DFT results

When F8MgSrZn2 in Cmmm is calculated with GLLB-SC (remark: doubtful), the harmonic mean of the directional hole effective masses is 4.082 m_e. We ran WC on BaKSb in F-43m (remark: doubtful) and found that its harmonic mean of the directional hole effective masses is 1.093 m_e.